First-principles data

Within SevenNet-0 (machine-learned potential), SrSnSeTe in Pmm2 is found to have a bulk modulus B_0 of 29 GPa.

Ti2VC2Si in P-6m2, #187 was studied in DFT-PBEsol, where its bulk modulus B_0 equals 212 GPa.